Formula  Space group  System  Method  Remark  Result
cubic InAl₃P₄  P4̄3m, #215  Ru_In defect, ordered alloy  DD-RSH-CAM  -  free-to-bound emission linewidth at 300 K (electron capture in charge state +1) 0.29 eV
ferroelectric LiNbO₃  -  Sc_Li defect  HSE06 hybrid DFT  -  full width at half maximum of the emission band at 300 K for hole capture at charge +1 0.51 eV
cubic MgZn₃Se₄  P4̄3m, #215  Sn_Zn defect, ordered alloy  HSE06 hybrid DFT  -  free-to-bound emission linewidth at 300 K (electron capture in charge state +2) 0.42 eV
ordered inverse spinel Zn₂SnO₄  P4₁22, #91  Sr_Zn defect, at the 4c position, 4 × O at ⟨d⟩ = 1.99 Å  DD-RSH-CAM  -  free-to-bound emission linewidth at 300 K (electron capture in charge state +1) 0.65 eV
ZrSiO4  I41/amd  Be on Zr's site  DD-RSH-CAM  a charge may not be stable  free-to-bound emission linewidth at 300 K (electron capture in charge state -1) 0.90 eV
monoclinic GaAl₇N₈  Cm, #8  Arᵢ defect, ordered alloy  HSE06 hybrid DFT  the carriers may be the host's own; a lower state may be missing; a charge may not be stable; this method missed its lab check on levels  free-to-bound emission linewidth at 300 K (electron capture in charge state +1) 0.76 eV
cubic GaAl₃P₄  P4̄3m, #215  Wᵢ defect, ordered alloy  HSE06 hybrid DFT  a lower state may be missing; this method missed its lab check on levels  full width at half maximum of the emission band at 300 K for hole capture at charge 0 0.23 eV
orthorhombic MgZnO₂  Pmc2₁, #26  Fe_Mg defect, ordered alloy  HSE06 hybrid DFT  this method missed its lab check on levels  full width at half maximum of the emission band at 300 K for hole capture at charge 0 0.68 eV
cubic Ga₃AlP₄  P4̄3m, #215  K_Ga defect, ordered alloy  DD-RSH-CAM  -  full width at half maximum of the emission band at 300 K for hole capture at charge -2 0.23 eV
zinc-blende ZnS  F4̄3m, #216  Ge_S defect  HSE06 hybrid DFT  -  full width at half maximum of the emission band at 300 K for hole capture at charge -1 0.38 eV
cubic SrTiO3  Pm-3m  Ir on Sr's site  DD-RSH-CAM  -  free-to-bound emission linewidth at 300 K (electron capture in charge state +2) 0.66 eV
rhombohedral BaTiO₃  -  Sb_Ti defect  DD-RSH-CAM  this method missed its lab check on levels  full width at half maximum of the emission band at 300 K for hole capture at charge 0 0.74 eV